DFT results

With r2SCAN meta-GGA, we obtain for antiperovskite NiFe3N a density of 7.47 g/cm³, an energy above competing phases of 57 meV/atom, a cohesive energy of 4.74 eV/atom and a states at Fermi level of 0.73 per eV per atom.

With r2SCAN meta-GGA, we obtain for Mg3IrO6 (space group R-3) a largest atomic moment of 1.18 μB, a magnetisation of 0.00 T and a lead of parallel spins over the best other order of -60 meV per magnetic atom.

Calculations on Y4TeS2(10-17) surface (space group R-3m) with r²SCAN+rVV10 yield a surface energy of 0.81 J/m2.

With Boltzmann equation in r²SCAN, we obtain for SnAg3Pd6 (space group P2/m) (temperature: 300) a mean width of the phonons, as a share of their frequency, in r2SCAN at 300 K of 2.7 % and a share of the lattice thermal conductivity that is tunnelling between modes in r2SCAN at 300 K of 13.96 %.

Calculations on stannite-type FeCu2GeS4 with r2SCAN meta-GGA yield a density of 4.33 g/cm³, an energy above competing phases of -7 meV/atom and a cohesive energy of 3.99 eV/atom. Experimentally, it has a density of 4.25 g/cm³ (tetragonal, experimental density).

With r2SCAN meta-GGA, we obtain for Cu2KSe2 (space group I4/mmm) a resistivity at 300 K of 46.4 μΩ cm.

With Meep, on r²SCAN, we obtain for NiSc2As (space group Amm2) a wire-grid extinction ratio at 365 nm of 21.8 dB and a wire-grid transmittance at 365 nm of 65 %.

With r²SCAN+rVV10, we obtain for stannite ZnCu2GeS4 (space group I-42m) a density of 4.46 g/cm³, an energy above competing phases of -2 meV/atom and a cohesive energy of 3.84 eV/atom. In the lab, it shows a density of 4.354 g/cm³ (stannite, 300 K, X-ray).

Calculations on wurtzite CdSe (space group P63mc) with a fit to the RPA's screening (on r²SCAN's bands) yield an inverse range of the screening of 1.17 Å⁻¹.

With r2SCAN meta-GGA, we obtain for Li3SbO4 (space group P2/c) a bulk modulus of 98 GPa.

With Ziman's formula (on r²SCAN's electron-phonon coupling, with PBEsol's spin-orbit correction), we obtain for RhHfLa (space group P4/nmm) a rise of the phonon-limited resistivity with temperature at 300 K in r2SCAN, with any correction for spin-orbit coupling of 0.343 % per K.

With a model fitted to full electron-phonon transport (PBEsol, on bands fitted to HSE06's), we obtain for Ag2GaAlS4 (space group I-4) a best power factor with electrons, as a mean over directions, by a model fitted to full matrix elements of 4.9 μW/(cm K²).

Calculations on In2IrLa5(010) surface (space group Pbam) with r²SCAN+rVV10 yield a work function of 2.97 eV.

With r²SCAN+rVV10, we obtain for RuTeSe (space group P2_13) a bulk modulus of 137 GPa.

Calculations on VSbO5 (space group C2/c) with HSE06 hybrid DFT yield a calculated least direct gap of 3.50 eV.

With Boltzmann equation in r²SCAN, with Si's mass set to 72.6, we obtain for LaSiH (space group Cmcm) (temperature: 300, mass of: Si, mass: 72.6) a mean width of the phonons, as a share of their frequency, at 300 K by the Boltzmann equation in r2SCAN, with one element's mass changed of 0.65 %, a share of the lattice thermal conductivity that is tunnelling between modes at 300 K by the Boltzmann equation in r2SCAN, with one element's mass changed of 0.58 %, a share of the heat-carrying phonons' scattering that is by four-phonon collisions at 300 K by the Boltzmann equation in r2SCAN, with one element's mass changed of 7.8 % and a free path beyond which half of the heat is carried at 300 K by the Boltzmann equation in r2SCAN, with one element's mass changed of 54.3 nm.

Calculations on beta-InSe with AMSET without the carriers' screening of phonons (r²SCAN's bands fitted to HSE06's, with spin-orbit coupling) yield a mobility of holes at 600 K by AMSET of 39 cm²/(V s), a peak power factor with holes at 600 K by AMSET of 7.9 μW/(cm K²), a Seebeck coefficient with 10¹⁹ holes per cm³ at 600 K by AMSET of 324 μV/K, a peak figure of merit with holes at 600 K for an assumed lattice of 0.39, a mobility of holes at 600 K by AMSET along the second-best axis of 10 cm²/(V s) and a rate at which polar phonons scatter holes in the pure crystal at 600 K of 115.0 per ps.

Calculations on SrTeO4 (space group Pbcn) with r2SCAN meta-GGA yield a formation energy of -1.99 eV/atom.

With DD-r²SCANH, we obtain for Li2TiN2 (space group P-3m1) a calculated band gap of 1.90 eV.

With Boltzmann equation in r²SCAN, with Al's mass set to 12, we obtain for CaAl2O4 (space group P21/m) (temperature: 300, mass of: Al, mass: 12.0) a share of the lattice thermal conductivity that is tunnelling between modes at 300 K by the Boltzmann equation in r2SCAN, with one element's mass changed of 3.29 %, a share of the heat-carrying phonons' scattering that is by four-phonon collisions at 300 K by the Boltzmann equation in r2SCAN, with one element's mass changed of 3.8 %, a free path beyond which half of the heat is carried at 300 K by the Boltzmann equation in r2SCAN, with one element's mass changed of 36.2 nm, a lattice thermal conductivity along a at 300 K by the Boltzmann equation in r2SCAN, with one element's mass changed of 21.05 W/(m K), a lattice thermal conductivity along b at 300 K by the Boltzmann equation in r2SCAN, with one element's mass changed of 18.32 W/(m K) and a lattice thermal conductivity along c at 300 K by the Boltzmann equation in r2SCAN, with one element's mass changed of 13.32 W/(m K).

Calculations on half-Heusler RhScTe with r²SCAN+rVV10 yield a volume of 20.4 Å³/atom.

With r²SCAN+rVV10, we obtain for Bi3Sr5O (space group Pnma) a magnetic moment of 0.00 μB/atom.

Calculations on Ti4MoC4N (space group R-3m) with r²SCAN+rVV10 yield a bulk modulus of 293 GPa.

Calculations on PtMgSm2O6 (space group P2_1/c) with Boltzmann equation in the hybrid HSE06 yield a share of the lattice thermal conductivity that is tunnelling between modes at 300 K by the Boltzmann equation in HSE06 of 5.93 %, a ratio of the best direction's lattice thermal conductivity to the worst's at 300 K by the Boltzmann equation in HSE06 of 1.10, a lattice thermal conductivity in HSE06 at 300 K in the worst direction of 5.27 W/(m K), a mean width of the phonons, as a share of their frequency, at 300 K by the Boltzmann equation in HSE06 of 2.07 % and a mean lattice thermal conductivity at 300 K by the Boltzmann equation in HSE06 of 5.57 W/(m K).

Calculations on ZnNiDy(11-21) surface (space group P-62m) (spin polarisation off) with r2SCAN meta-GGA yield a surface energy of 1.29 J/m2.

Calculations on the (211) surface of Rb2AlF5 (space group P4/mmm) with r2SCAN meta-GGA yield a surface energy of 0.36 J/m2.

Calculations on ThRhCd2 (space group Cmcm) with r2SCAN meta-GGA yield a volume of 22.1 Å³/atom.

Calculations on WY3O7 (space group Cmcm) with r²SCAN+U+rVV10 (remark: the magnetic order is undecided) yield a largest atomic moment of 0.45 μB, a magnetisation of 0.08 T and a lead of parallel spins over the best other order of 0.0 meV per magnetic atom.

With DD-r²SCANH with spin-orbit coupling, we obtain for wolframite TaInO4 (space group P2/c) an excess of the least direct gap over the band gap by DD-r2SCANH of 0.18 eV.

With r²SCAN with the gap of HSE06, with independent particles, we obtain for TaKO3 (space group Pm-3m) a highest principal refractive index at 633 nm of 2.17.

With r2SCAN meta-GGA, we obtain for HfFe6Ge6 (space group P6/mmm) a magnetic moment of 0.00 μB/atom.

Calculations on SnS2 (space group Fd-3m) with AMSET without the carriers' screening of phonons (r²SCAN's bands fitted to HSE06's, with spin-orbit coupling) yield a share of polar phonons in the pure crystal's scattering of electrons at 600 K of 99 %, a ratio of the best axis's peak power factor with electrons at 600 K by AMSET to the worst axis's at that doping of 1.0, a peak power factor with electrons at 600 K by AMSET along the best axis of 11.4 μW/(cm K²), a conductivity with 10¹⁹ electrons per cm³ at 600 K by AMSET of 27 S/cm and a mobility with 10¹⁹ electrons per cm³ at 600 K by AMSET of 17 cm²/(V s).